Calculated properties

| crystal | space group | system | experiment | theory | calculated band gap [eV] |
|---|---|---|---|---|---|
| RbInTe2 | C2/c, No. 15 | - | - | r2SCAN+rVV10 | 1.8 |
| MnInGaAlO6 | P31m, No. 157 | - | - | HSE06 | 1.9 |
| Li6Ni2MnSc2VMo4O16 | P222, No. 16 | - | - | HSE06 | 2.8 |
| Th2OsTe | R-3m, No. 166 | - | - | r2SCAN+rVV10 | 0.0 |
| BiSb2S5 | C2/m, No. 12 | - | - | HSE06+D3 | 1.3 |
| CoTi2Te5 | P-31m, No. 162 | - | - | r2SCAN+rVV10 | 0.0 |
| BaRe2O7 | C2/c, No. 15 | - | - | DD-RSH-CAM with spin-orbit coupling | 1.8 |
| Rb2SCl4 | I4/mmm, No. 139 | - | - | HSE06 | 3.5 |
| (C2H5ON)(As4O6) | C2, No. 5 | - | - | HSE06+D3 | 5.3 |
| Co2TaTe2 | P2/m, No. 10 | no spin | - | r2SCAN+rVV10 | 0.0 |
| Ni4Co3V9B18N18Cl32 | P3m1, No. 156 | - | - | HSE06 | 2.3 |
| PbBe(CO3)2 | C2, No. 5 | - | - | HSE06 | 5.6 |
| C5N | R-3c, No. 167 | - | - | HSE06 | 1.6 |
| Fe2OsAl | Pmmm, No. 47 | - | - | r2SCAN | 0.0 |
| AsSe | C2/m, No. 12 | - | AsSe (amorphous): optical gap 2.0 eV (approximate) | r2SCAN+rVV10 | 0.2 |
| Sr2TiGeO6 | Fm-3m, No. 225 | - | - | HSE06 | 4.4 |
| Ac2MgAgSbAs2 | R3m | - | - | HSE06 | 0.7 |
| IrZnGa2 | P42/mnm | - | - | HSE06 | 0.0 |
| LiB2C5N | Amm2, No. 38 | - | - | HSE06 | 0.7 |
| InGaO | P2_1/c, No. 14 | - | - | r2SCAN | 0.0 |
| VPd6Sn | P4/mmm | - | - | r2SCAN | 0.0 |
| Zn2Al2O5 | C2/m, No. 12 | - | - | r2SCAN | 2.5 |
| K2MgGeTe4 | I-42m | - | - | HSE06 | 1.4 |
| Cu5MnO4 | P21/c | - | - | r2SCAN+U | 0.5 |